First-principles data

| formula | symmetry | case | functional | result |
|---|---|---|---|---|
| TaPSe | Immm, #71 | - | DFT-PBEsol | density of states within about 0.2 eV of the Fermi level 0.404 states/eV per atom; shear modulus (Hill average) 81.85 GPa; Young's modulus (Hill average) 206.7 GPa; Poisson's ratio (Hill average) 0.262; longitudinal speed of sound in a polycrystal 5.175 km/s; transverse speed of sound in a polycrystal 2.938 km/s |
| LaPdCuZn | R3m | -1.2% biaxial strain in the (11-20) plane | DFT-HSE06 | density of states within about 0.2 eV of the Fermi level 0.463 states/eV per atom; mean Fermi velocity 6.056 10⁵ m/s; energy relative to the unstrained cell 2.306 meV/atom; mean in-plane stress, positive in tension -1.534 GPa |
| MoTi3Ge2 | P-3m1, #164 | - | vdW-DF-cx | density of states within about 0.2 eV of the Fermi level 0.744 states/eV per atom |
| NiIn4 | Pm-3m | - | DFT-HSE06 | density of states within about 0.2 eV of the Fermi level 0.441 states/eV per atom |
| AlInSe2Te | Cm, #8 | +1.6% biaxial strain in the (001) plane, other dimensions held | DFT (LDA) | density of states within about 0.2 eV of the Fermi level 0.074 states/eV per atom |
| Si5CGe4 | R3m | -3% uniaxial strain along [0001] | OFR2 | density of states within about 0.2 eV of the Fermi level 0.062 states/eV per atom |
| Mn7Co | Fm-3m, #225 | - | DFT-PBEsol | density of states within about 0.2 eV of the Fermi level 1.319 states/eV per atom; spin polarisation near the Fermi level 2.30 %; shear modulus (Hill average) 165.3 GPa; Young's modulus (Hill average) 409.1 GPa; elastic constant C11 395.4 GPa; elastic constant C12 191.5 GPa |
| CuZnAs | P63mc | +2.4% biaxial strain in the (11-20) plane, other dimensions held | DFT-PBEsol | density of states within about 0.2 eV of the Fermi level 0.118 states/eV per atom; energy relative to the unstrained cell 10.01 meV/atom; mean in-plane stress, positive in tension 3.606 GPa |